When a surface Al atom (bonded to 3 O and H; 0.3 Å above the adsorbate-free surface's top heavy atom; one of 2 alike) beside reacted SiH4 (split into SiH3 (on Al and O) and H (on Al)) on bare α-Al2O3(0001) (coverage 0.73 per nm²) is calculated with HSE06 ΔSCF on r²SCAN+rVV10 geometries (remark: its lab check passed, but had no case like this; its calibration, in a metal, may not carry over; other products may be lower), the Al 2p3/2 XPS binding energy referred to the vacuum level of the surface before adsorption and calibrated to a single measured peak is 78.62 eV. We ran PBEsol ΔSCF on r²SCAN+rVV10 geometries on a surface Al atom (bonded to 4 N, and to Ga of the adsorbate; 1.0 Å below the adsorbate-free surface's top heavy atom) beside reacted GaMe3 (split into CH3Ga (on Al and N) and 2 × CH3 (on Al)) on bare AlN (10-10) substrate (1.08 nm⁻² coverage) (remark: its lab check passed, but had no case like this; its calibration, in a metal, may not carry over; other products may be lower) and found that its Al 2p3/2 XPS binding energy referred to the vacuum level of the surface before adsorption and calibrated to a single measured peak is 77.48 eV. We ran r²SCAN ΔSCF on r²SCAN+rVV10 geometries on a surface Al atom (bonded to 8 Ni and 6 Al; 2.1 Å below the surface's top heavy atom; one of 8 alike) of bare NiAl(110) (remark: its lab check passed, but had no case like this; its calibration, in a metal, may not carry over) and found that its E_B(Al 2p3/2) (E_F = 0, calibrated to one experimental line) is 72.27 eV. We ran r²SCAN ΔSCF on r²SCAN+rVV10 geometries on a surface Al atom (bonded to 6 Ru and 2 Al, and to O of the adsorbate; 0.1 Å above the adsorbate-free surface's top heavy atom) beside intact adsorbed CF3COOH on bare RuAl (110) substrate (1.00 nm⁻² coverage) (remark: its lab check passed, but had no case like this; its calibration, in a metal, may not carry over) and found that its E_B(Al 2p3/2) (E_F = 0, calibrated to one experimental line) is 72.30 eV. We ran r²SCAN ΔSCF on r²SCAN+rVV10 geometries on an Al atom (bonded to 3 N, and to O of the surface) of intact adsorbed Al(NMe2)3 on OH-terminated amorphous SiO2 (4.1 OH nm⁻²) (0.69 nm⁻² coverage) (remark: its lab check passed, but had no case like this; one small patch, and a learned potential made the glass; the surface is metastable, as it has a lower form; its calibration, in a metal, may not carry over; at best metastable, as a reacted form is lower) and found that its Al 2p3/2 XPS binding energy referred to the vacuum level of the surface before adsorption and calibrated to a single measured peak is 79.40 eV. When an Al atom (bonded to C and 2 Cl, and to N of the surface) of intact adsorbed AlMeCl2 on β-Si3N4(0001) slab terminated by 6.0 NH2 and 6.0 NH per square nanometer of surface (0.67 nm⁻² coverage) is calculated with HSE06 ΔSCF on r²SCAN+rVV10 geometries (remark: its lab check passed, but had no case like this; its calibration, in a metal, may not carry over), the Al 2p3/2 XPS binding energy referred to the vacuum level of the surface before adsorption and calibrated to a single measured peak is 77.94 eV.